Crystal & Case & Method & Remark & ΔM$_{spin}$ of the FM slab upon adsorption [μB per molecule] \\
\hline
bare Co(0001) & ordered monolayer of the thiol C2H6S (R-SH → RS* + ½ H2, R = ethyl), 3.81 molecules per nm², 1 per cell & optB88-vdW on rev-vdW-DF2 geometries & not checked against measurements; uncertain by about 0.2 μB & -0.6 \\